DFT results

r2SCAN+rVV10 with HSE06 band edges predicts that an Ag-on-Ga antisite in ordered AgGaTe1.5Se0.5 (space group C2, no. 5) has a (-1/0) thermodynamic transition level above the valence band edge of 0.17 eV, a (-1/0) thermodynamic transition level below the conduction band edge of 1.08 eV, a (-2/-1) thermodynamic transition level above the valence band edge of 0.49 eV and a (-2/-1) thermodynamic transition level below the conduction band edge of 0.77 eV.

r2SCAN gives a (22-1) slab of KYW2O8 (potassium yttrium tungstate) (space group C2/c, no. 15) (outermost layer O, subsurface KWO) an occupied surface-state level above the bulk VBM of 0.23 eV and an average surface stress (f_xx + f_yy)/2 (positive in tension) of 0.6 N/m.

r2SCAN with HSE06 band edges gives O-site Cl in zircon-type scandium vanadate (remark: further charges may be stable) an emission bandwidth at 300 K for hole capture by a center of charge 0 of 0.70 eV.

r2SCAN+rVV10 gives the (021) surface of C14H18O12S2Zn (space group P-1) (ending in H (out of C2HO3) over H (out of 3 H), O, 3 H, 2 H (out of 3 H), C2O3 (out of C2HO3) and C2HO) an average surface stress (f_xx + f_yy)/2 (positive in tension) of 0.3 N/m.

PBE0 gives Ge on Ga's site next to a vacancy of Ga in β-Ga2O3 (space group C2/m) (remark: the host may rearrange around Ge_Ga–v_Ga(+1)) a (0/+1) thermodynamic transition level above the valence band edge of 1.04 eV.

r2SCAN predicts that a (210) slab of BaCrO4 (barium chromate) (space group Pnma, no. 62) (outermost layer O, subsurface O and BaCrO2) has a surface formation energy of 0.4 J m⁻².

HSE06 gives F-site Cl in α-potassium hydrogen difluoride (space group I4/mcm, no. 140) a (0/+2) thermodynamic transition level above the valence band edge of 1.92 eV and a (0/+2) thermodynamic transition level below the conduction band edge of 7.48 eV.

HSE06 gives S-site F in epsilon-indium(III) sulfide a (0/+1) thermodynamic transition level above the valence band edge of 1.39 eV and a (0/+1) thermodynamic transition level below the conduction band edge of 0.00 eV.